Computed values

| crystal | system | theory | remark | Arrhenius desorption activation energy of the intact molecule at 250 °C [eV] | lg(k$_{des}$/s⁻¹), molecular desorption, T = 150 °C | lg(k$_{des}$/s⁻¹), molecular desorption, T = 250 °C | lg(k$_{des}$/s⁻¹), molecular desorption, T = 350 °C |
|---|---|---|---|---|---|---|---|
| clean Ru(0001) surface | RuO4 adsorbed on a full inhibitor layer of butanoic acid (bound by nPrCOOH → C4H7O2* + ½ H2; 6.3 per nm²), less one molecule per cell,, 1.57 nm² cell | transition-state theory on rev-vdW-DF2//r2SCAN+rVV10 | not checked against measurements; it binds more strongly between the inhibitors; the adsorbed precursor is ionized, so this holds only at about one per cell; with estimated vibrations | 0.69 | 7.2 | 8.8 | 9.8 |